Within HSE12s, Co₂AlSi₂ (P-3m1) (+1.5% equibiaxial strain in (10-10)) is found to have a mean atomic volume of 12 Å3/atom.

Cu₂NiIn (P4/mmm) was studied in HSE06, where its DOS within ~0.2 eV of EF equals 0.314 states/eV per atom, its average Fermi velocity equals 8.709 10⁵ m/s, its Voigt–Reuss–Hill shear modulus equals 45.98 GPa, its modulus of elasticity (Hill average) equals 123.0 GPa, its stiffness matrix element C11 equals 164.2 GPa and its stiffness matrix element C12 equals 129.1 GPa.

Ti₄ZrV₃Ge₄ (I-42m) was studied in r2SCAN (remark: doubtful), where its mixing energy relative to TiVGe and TiZrGe in the P4/nmm structure equals 37.37 meV/atom.

NbWO₄ (P-42₁m) was studied in HSE06 (remark: doubtful: it includes the strain energy of another functional's geometry), where its ΔHf equals -2.2 eV per atom.

Within PET-MAD-S 1.6 (machine-learned potential), CdZnSnSe₄ (I-4) is found to have a softest optical mode frequency at q = 0 (negative if unstable) of 60.55 cm⁻¹.

Ba₂Li₃Ge (R-3m) was studied in WC, where its computed E_gap equals 0.0 eV.

Within PBEsol, LaRh2Zn3 (P6/mmm) is found to have a bulk resistivity at room temperature of 21 μΩ-cm.

Zr₂TiZn (P4₂/mmc) was studied in r2SCAN, where its DOS within ~0.2 eV of EF equals 0.953 states/eV per atom.